First-principles data

| formula | symmetry | case | functional | remark | result |
|---|---|---|---|---|---|
| MgPt3O8 | R-3m | neutral Cu interstitial, 48-atom cell | r²SCAN+D3(BJ)-ATM | - | net spin magnetic moment per cell 0.920 Bohr magnetons; highest spin moment of any atom 0.437 Bohr magnetons |
| 3R-molybdenum disulphide | - | Rh atom occupying a Mo lattice site (Rh_Mo), substitution level 1/16 | MS1 | - | net spin magnetic moment per cell 3 Bohr magnetons; highest spin moment of any atom 0.559 Bohr magnetons |
| tetragonal PTO | P4mm | Ru atom occupying a Ti lattice site (Ru_Ti), substitution level 1/8 | r²SCAN | - | net spin magnetic moment per cell 2 Bohr magnetons |
| Zn2SiO4 | I-42d | As substituting for Zn, 1 in 8 | r²SCAN | doubtful: the cell isn't fully relaxed | net spin magnetic moment per cell 1 Bohr magnetons; highest spin moment of any atom 0.258 Bohr magnetons |
| PdSe6Cl2 | P21/c | neutral Cl-on-Pd antisite (Cl_Pd), 36 atoms per supercell | MS-B86bl | - | net spin magnetic moment per cell 1.002 Bohr magnetons; highest spin moment of any atom 0.177 Bohr magnetons |
| KNaLaNbO5 | P4/nmm | Ge atom occupying a Nb lattice site (Ge_Nb), substitution level 1/4 | MS1 | - | net spin magnetic moment per cell 1 Bohr magnetons; highest spin moment of any atom 0.207 Bohr magnetons |
| Sr5Ca | Pmmn | Zr substituting for Ca, 1 in 4 | mBEEF | doubtful: the moment doesn't fit the electron count, so bands are partly filled on this k-mesh | net spin magnetic moment per cell 9.497 Bohr magnetons; highest spin moment of any atom 1.478 Bohr magnetons |
| KYGeS4 | P21 | P substituting for S (site 3 of 4), 1 in 16 | r²SCAN+rVV10 | - | net spin magnetic moment per cell 1 Bohr magnetons; highest spin moment of any atom 0.357 Bohr magnetons |